Calculated properties

With Boltzmann equation in the hybrid HSE06, we obtain for tetragonal HgRb2SnTe4 (space group I-42m, no. 121) a relative weight of the Wigner coherence term in κ_lat at 300 K (BTE with the HSE06 hybrid functional) of 15.41 %, a κ_lat anisotropy (most conductive over least conductive direction) at T = 300 K in HSE06 of 2.88, a HSE06 lattice thermal conductivity along the least conductive direction at 300 K of 0.31 W/(m·K), a mean relative phonon linewidth at 300 K (HSE06) of 5.2 % and a direction-averaged lattice thermal conductivity κ_lat at 300 K from the HSE06 phonon BTE of 0.50 W/(m·K).
Calculations on a (001)-oriented surface of tetragonal AgAs2In3Se2 (space group P-4m2, no. 115) with r²SCAN+rVV10 yield a γ_surf of 0.31 J/m^2.
With HSE06, we obtain for Ba2InNbO6 (space group Fm-3m) a magnetic moment of 0.00 μB/atom.
Calculations on rhombohedral Bi10Se3 (space group R-3m, no. 166) with r²SCAN+D4 yield a G of 18 GPa and an E-modulus of 46 GPa.
Calculations on chalcopyrite BCuSe2 (space group I-42d, no. 122) with ensemble Monte Carlo (on r²SCAN's valleys corrected by HSE06) yield an electron velocity roll-off from the peak field E_p to 2E_p of 11 %, a maximum electron drift velocity of 1.12 10⁷ cm/s, a field required for 90% of maximum electron velocity of 21 kV/cm, a Monte Carlo electron mobility along the field of 860 cm²/Vs, an electron ⟨E⟩ at 100 kV/cm of 0.273 eV and a mean electron velocity over the first 50 nm of travel (E = 100 kV/cm) of 1.40 10⁷ cm/s.
Calculations on a (103)-oriented surface of tetragonal Cu4Si3Y (space group P4/mmm, no. 123) with r2SCAN yield a γ_surf of 1.46 J/m^2.
Calculations on monoclinic GaGe2Na6 (space group C2/m, no. 12) with r²SCAN+rVV10 yield a calculated E_g of 0.00 eV.
With HSE06+D3, we obtain for tetragonal ordered AgIn0.5Ga0.5Te2 (space group I-4, no. 82) an atomic volume of 30.8 A^3/atom.